DFT results

r2SCAN run on Ga dangling bond back-bonded to three N atoms near the SiO2/GaN(1-100) interface, 0.6 Å into the GaN from interface 1 (remark: one site in one model; the same calculation in HSE06 failed its lab check on Si and SiC) finished: thermodynamic charge transition level ε(+1/0) referenced to the GaN valence band maximum = 2.17 eV
HSE06 run on N vacancy with added H near the interface of pseudomorphic Al0.25Ga0.75N on GaN(0001), 1.6 Å into the GaN from interface 1, the Ga face, (0001), of GaN against Al0.25Ga0.75N (remark: one site in one model; the passivant doesn't stay bonded at the defect; this method missed its lab check) finished: thermodynamic charge transition level ε(+2/0) referenced to the GaN valence band maximum = 2.29 eV
r2SCAN run on Ga vacancy near the interface of Al2O3 on GaN(0001), 4.2 Å into the GaN from interface 2, the N face, (000-1), of GaN against Al2O3, at a site bonded to 4 N (remark: one site in one model; the same calculation in HSE06 missed its lab check) finished: thermodynamic charge transition level ε(0/-1) referenced to the GaN valence band maximum = 0.97 eV, thermodynamic charge transition level ε(-1/-2) referenced to the GaN valence band maximum = 1.33 eV, thermodynamic charge transition level ε(-2/-3) referenced to the GaN valence band maximum = 1.73 eV
HISS run on N vacancy near the interface of Si3N4 on polar GaN surfaces, 5.3 Å into the amorphous Si3N4 from interface 2, the N face, (000-1), of GaN against Si3N4, at a site bonded to 3 Si (remark: one site in one model; a metastable level in HSE06; includes a wider rearrangement of the stack; the defect moves or rebonds away from this site; the same calculation in HSE06 missed its lab check) finished: thermodynamic charge transition level ε(+2/+1) referenced to the GaN valence band maximum = 1.44 eV